r²SCAN+rVV10 gives a freestanding (111)-oriented Hf0.5Zr0.5O2 thin film 5 cation layers thick, cut from the ferroelectric orthorhombic Pca2_1 phase (polar direction c, Hf/Zr/Hf/Zr plane sequence, per 45 Å² cell the positive face gains 2 F⁻ and the negative face has as many O replaced with F) (remark: not checked against measurements; includes the effect of the field from its faces' net charge) a slab excess energy over the bulk crystal and isolated HF and H2O at 0 K, divided by the combined area of both faces of 0.575 J m⁻² and a relative energy ΔE with the bulk m-phase (P21/c) and isolated HF and H2O at 0 K as reference states of 201.6 meV per cation. r²SCAN on r²SCAN+rVV10 geometries predicts that a freestanding ZnO thin film with (0001) orientation and 6 cation layers derived from the wurtzite structure (P63mc) (2 by 2 cell, the positive face taking up 3 F⁻ and the negative face the same number of H⁺ for every 36 Å²) (remark: not checked against measurements; unsure, as the film's gap is nearly or fully closed in r2SCAN+rVV10; includes the effect of the field from its faces' net charge) has a surface excess energy per unit area relative to the parent crystal and gaseous HF at 0 K, averaged over both sides of 0.582 J m⁻² and a relative energy (bulk P63mc wurtzite plus free HF at 0 K set to zero) of 109.4 meV per cation. PBEsol on r²SCAN+rVV10 geometries predicts that a freestanding (101)-oriented HfO2 thin film 8 cation layers thick, cut from the ferroelectric orthorhombic Pca2_1 phase (polar axis [001], F-substituted surfaces, 3 O per 36 Å² on each face exchanged for 2 F apiece) (remark: not checked against measurements; includes the effect of the field from its faces' net charge; it may have no barrier to the lower form; only metastable) has a slab excess energy over the bulk crystal and isolated HF and H2O at 0 K, divided by the combined area of both faces of -0.721 J m⁻² and a relative energy ΔE with the bulk m-phase (P21/c) and isolated HF and H2O at 0 K as reference states of -144.8 meV per cation. one-shot HSE06 on r²SCAN+rVV10 orbitals and geometries gives an unsupported 5-cation-layer ZrO2 (111) slab cleaved from the cubic Fm-3m phase (each surface carrying 2 added H2O per 45 Å²) (remark: not checked against measurements; the film left that phase as it relaxed, and what it became depends on the search) a surface excess energy per unit area relative to the parent crystal and gaseous H2O at 0 K, averaged over both sides of -0.044 J m⁻² and a total energy referenced to the bulk monoclinic (P21/c) crystal and isolated H2O molecules at T = 0 K of 162.2 meV per cation.